1. Sr2TiO(PO4)2 in Cc: r2SCAN single-crystal elastic constant C11 202 GPa, single-crystal elastic constant C12 60.8 GPa, single-crystal elastic constant C13 77.0 GPa, single-crystal elastic constant C22 233 GPa, single-crystal elastic constant C23 65.6 GPa, single-crystal elastic constant C33 135 GPa
2. SrAl4Sb2O12 in I4/m: r2SCAN single-crystal elastic constant C11 201 GPa, single-crystal elastic constant C12 150 GPa, single-crystal elastic constant C13 88.4 GPa, single-crystal elastic constant C33 392 GPa, single-crystal elastic constant C44 98.0 GPa, single-crystal elastic constant C66 71.6 GPa
3. PrCu2Ge2 in I4/mmm: r2SCAN single-crystal elastic constant C11 192 GPa, single-crystal elastic constant C12 48.9 GPa, single-crystal elastic constant C13 75.7 GPa, single-crystal elastic constant C33 166 GPa, single-crystal elastic constant C44 68.8 GPa, single-crystal elastic constant C66 54.5 GPa
4. Sr2Y3Sn4 in P21/c: r2SCAN single-crystal elastic constant C11 92.2 GPa, single-crystal elastic constant C12 37.9 GPa, single-crystal elastic constant C13 30.3 GPa, single-crystal elastic constant C22 87.7 GPa, single-crystal elastic constant C23 28.4 GPa, single-crystal elastic constant C33 95.5 GPa
5. In3AsTeSe2 in Cm: r2SCAN+rVV10 single-crystal elastic constant C46 5.5 GPa
6. Y4MnGa12 in Im-3m: r2SCAN single-crystal elastic constant C11 155 GPa, single-crystal elastic constant C12 43.7 GPa, single-crystal elastic constant C44 53.0 GPa
7. C10H15N3OS in P-1: r2SCAN+rVV10 single-crystal elastic constant C45 1.4 GPa, single-crystal elastic constant C46 -1.0 GPa, single-crystal elastic constant C56 -1.5 GPa
8. CaYAl3O7 in P21: r2SCAN single-crystal elastic constant C11 222 GPa, single-crystal elastic constant C12 67.1 GPa, single-crystal elastic constant C13 70.8 GPa, single-crystal elastic constant C22 207 GPa, single-crystal elastic constant C23 94.2 GPa, single-crystal elastic constant C33 211 GPa
9. Pt2CuSn in I4/mmm: r2SCAN single-crystal elastic constant C11 254 GPa, single-crystal elastic constant C12 171 GPa, single-crystal elastic constant C13 160 GPa, single-crystal elastic constant C33 268 GPa, single-crystal elastic constant C44 53.1 GPa, single-crystal elastic constant C66 99.5 GPa
10. Mn2Ge in P-62m: r2SCAN single-crystal elastic constant C11 217 GPa, single-crystal elastic constant C12 65.6 GPa, single-crystal elastic constant C13 103 GPa, single-crystal elastic constant C33 141 GPa, single-crystal elastic constant C44 88.7 GPa
11. CaAg2V4O12 in P4/nbm: r2SCAN single-crystal elastic constant C11 97.6 GPa, single-crystal elastic constant C12 52.2 GPa, single-crystal elastic constant C13 48.8 GPa, single-crystal elastic constant C33 92.3 GPa, single-crystal elastic constant C44 25.5 GPa, single-crystal elastic constant C66 26.1 GPa
12. EuB3O6 in C2/c: r2SCAN (remark: elastically unstable) single-crystal elastic constant C46 39.7 GPa
13. Sr8P5Se in I-4: r2SCAN+rVV10 single-crystal elastic constant C11 92.7 GPa, single-crystal elastic constant C12 20.1 GPa, single-crystal elastic constant C13 20.2 GPa, single-crystal elastic constant C33 93.5 GPa, single-crystal elastic constant C44 21.2 GPa, single-crystal elastic constant C66 20.9 GPa
14. Gd2W2O9 in P-1: r2SCAN single-crystal elastic constant C11 227 GPa, single-crystal elastic constant C12 91.9 GPa, single-crystal elastic constant C13 83.5 GPa, single-crystal elastic constant C22 206 GPa, single-crystal elastic constant C23 72.8 GPa, single-crystal elastic constant C33 182 GPa
15. NASICON-type Na3Fe2(PO4)3 in C2/c: r2SCAN+U single-crystal elastic constant C44 59.2 GPa, single-crystal elastic constant C55 46.3 GPa, single-crystal elastic constant C66 61.9 GPa, single-crystal elastic constant C15 -2.0 GPa, single-crystal elastic constant C25 -2.6 GPa, single-crystal elastic constant C35 -1.5 GPa
16. Sr3In2 in C2/c: r2SCAN single-crystal elastic constant C46 1.3 GPa
17. FeRu6Al5 in Immm: r2SCAN single-crystal elastic constant C11 403 GPa, single-crystal elastic constant C12 156 GPa, single-crystal elastic constant C13 115 GPa, single-crystal elastic constant C22 363 GPa, single-crystal elastic constant C23 157 GPa, single-crystal elastic constant C33 405 GPa
18. InSn2Bi in I-42d: r2SCAN+rVV10 single-crystal elastic constant C11 53.3 GPa, single-crystal elastic constant C12 32.7 GPa, single-crystal elastic constant C13 31.8 GPa, single-crystal elastic constant C33 55.1 GPa, single-crystal elastic constant C44 20.9 GPa, single-crystal elastic constant C66 21.7 GPa
19. NaCoInF6 in P-31c: r2SCAN+U single-crystal elastic constant C11 104 GPa, single-crystal elastic constant C12 52.3 GPa, single-crystal elastic constant C13 29.4 GPa, single-crystal elastic constant C33 39.3 GPa, single-crystal elastic constant C44 21.9 GPa, single-crystal elastic constant C15 1.5 GPa
20. C6H8O6U in P-1: r2SCAN+rVV10 single-crystal elastic constant C11 27.9 GPa, single-crystal elastic constant C12 30.5 GPa, single-crystal elastic constant C13 6.4 GPa, single-crystal elastic constant C22 56.3 GPa, single-crystal elastic constant C23 15.9 GPa, single-crystal elastic constant C33 37.6 GPa
21. silver difluoride in Cmce: r2SCAN single-crystal elastic constant C11 128 GPa, single-crystal elastic constant C12 24.0 GPa, single-crystal elastic constant C13 56.6 GPa, single-crystal elastic constant C22 61.5 GPa, single-crystal elastic constant C23 35.3 GPa, single-crystal elastic constant C33 94.3 GPa
22. Li3Ag2Ge3 in Pn-3m: r2SCAN single-crystal elastic constant C11 86.6 GPa, single-crystal elastic constant C12 54.1 GPa, single-crystal elastic constant C44 36.2 GPa
23. iron monosilicide in Pm-3m: r2SCAN single-crystal elastic constant C11 525 GPa, single-crystal elastic constant C12 147 GPa, single-crystal elastic constant C44 112 GPa
24. LaY7Sc2 in Immm: r2SCAN single-crystal elastic constant C11 70.0 GPa, single-crystal elastic constant C12 22.7 GPa, single-crystal elastic constant C13 24.5 GPa, single-crystal elastic constant C22 75.2 GPa, single-crystal elastic constant C23 13.1 GPa, single-crystal elastic constant C33 72.7 GPa